DFT results

Nb4PBr(110) surface (P4mm), slab thickness = 7.1 Å by PBE => density of states within about 0.2 eV of the Fermi level 0.672 states/eV per atom
Mo5As4(110) surface (I4/m), slab thickness = 6.8 Å by r2SCAN => density of states within about 0.2 eV of the Fermi level 0.774 states/eV per atom
Hf2CN(10-10) surface (P-3m1), slab thickness = 11.0 Å by r2SCAN => density of states within about 0.2 eV of the Fermi level 0.455 states/eV per atom
RhAuPb4 (I422), (100) surface, 14.2 Å film by PBE => density of states within about 0.2 eV of the Fermi level 0.553 states/eV per atom
HfTiSi2 (P21/m) by PW91 => density of states within about 0.2 eV of the Fermi level 0.290 states/eV per atom
Si2CGe(11-20) surface (R3m), slab thickness = 6.7 Å by PBEsol => density of states within about 0.2 eV of the Fermi level 0.321 states/eV per atom
Ag3In(100) surface (C2/m), slab thickness = 15.1 Å by PBE => density of states within about 0.2 eV of the Fermi level 0.300 states/eV per atom
Nb3Co8(100) surface (C2/m), slab thickness = 8.0 Å by PBE => density of states within about 0.2 eV of the Fermi level 1.250 states/eV per atom, spin polarisation near the Fermi level -43.02 %, largest spin moment on one atom 1.518 μB
BaZn2Sn2, (100)-oriented slab, t ≈ 7 Å, outermost Ba atoms replaced with Na by PBEsol => density of states within about 0.2 eV of the Fermi level 0.415 states/eV per atom
BiPd(10-10) surface (P63/mmc), slab thickness = 11.1 Å by PBE => density of states within about 0.2 eV of the Fermi level 0.611 states/eV per atom
HfMoN2(11-20) surface (P-6m2), slab thickness = 9.1 Å by PBEsol => density of states within about 0.2 eV of the Fermi level 0.556 states/eV per atom
ZrCoH3 (Cmcm) by PBEsol => density of states within about 0.2 eV of the Fermi level 0.492 states/eV per atom
SrAl4 (I4/mmm) by PBE => density of states within about 0.2 eV of the Fermi level 0.254 states/eV per atom
Hf2Ni2Al(100) surface (P4/mbm), slab thickness = 3.5 Å by LDA => density of states within about 0.2 eV of the Fermi level 0.988 states/eV per atom
Zr3Ti2VC6(010) surface (C2/m), slab thickness = 9.6 Å by r2SCAN => density of states within about 0.2 eV of the Fermi level 0.302 states/eV per atom
rock-salt LaP by PW91 (remark: doubtful) => density of states within about 0.2 eV of the Fermi level 0.097 states/eV per atom
NbVC(11-20) surface (P3m1), slab thickness = 4.5 Å by LDA => density of states within about 0.2 eV of the Fermi level 0.906 states/eV per atom
SrAl2Si2 (P-3m1) by PBEsol => density of states within about 0.2 eV of the Fermi level 0.151 states/eV per atom
CoPd(11-20) surface (P-6m2), slab thickness = 5.3 Å by PBEsol => density of states within about 0.2 eV of the Fermi level 1.341 states/eV per atom, spin polarisation near the Fermi level -80.95 %, largest spin moment on one atom 2.069 μB
RuFe(110) surface (Pm-3m), slab thickness = 10.5 Å by LDA (VWN) => density of states within about 0.2 eV of the Fermi level 1.503 states/eV per atom, spin polarisation near the Fermi level -9.37 %, largest spin moment on one atom 2.765 μB
Hf6CN5(100) surface (C2/m), slab thickness = 20.3 Å by r2SCAN => density of states within about 0.2 eV of the Fermi level 0.253 states/eV per atom
MoReS2Se2 (Cm), free-standing 2D crystal, 2 ML by PBE+D3(BJ) => density of states within about 0.2 eV of the Fermi level 0.451 states/eV per atom
3R-NbS2 by r2SCAN+rVV10 => density of states within about 0.2 eV of the Fermi level 0.910 states/eV per atom, mean Fermi velocity 2.238 10⁵ m/s
fcc Li(001) surface, slab thickness = 8.6 Å by PBE => density of states within about 0.2 eV of the Fermi level 0.526 states/eV per atom
Bi2Te3-type In2Te3 (R-3m) by LDA => density of states within about 0.2 eV of the Fermi level 0.295 states/eV per atom
TiNbO4(100) surface (I-4m2), slab thickness = 5.9 Å by PBEsol => density of states within about 0.2 eV of the Fermi level 0.346 states/eV per atom, spin polarisation near the Fermi level 13.56 %, largest spin moment on one atom 0.065 μB
C54 TiGe2(010) surface, slab thickness = 6.4 Å by vdW-DF2 => density of states within about 0.2 eV of the Fermi level 0.544 states/eV per atom
Pt2GeSi, (100) film, about 8 Å thick ({110} on the underlying tetragonal axes) by PBEsol => density of states within about 0.2 eV of the Fermi level 0.285 states/eV per atom
blue gold (AuIn2), (110) surface plane, slab thickness = 4.6 Å by PBE (remark: doubtful) => density of states within about 0.2 eV of the Fermi level 0.488 states/eV per atom
MgSb2(010) surface (P21/m), slab thickness = 4.0 Å by optB88-vdW => density of states within about 0.2 eV of the Fermi level 0.444 states/eV per atom
WTiO4(010) surface (Cmmm), slab thickness = 13.9 Å by LDA => density of states within about 0.2 eV of the Fermi level 0.678 states/eV per atom
GaBi, (110) film, about 13 Å thick, with P for the outermost Bi by PBE (remark: doubtful) => density of states within about 0.2 eV of the Fermi level 0.127 states/eV per atom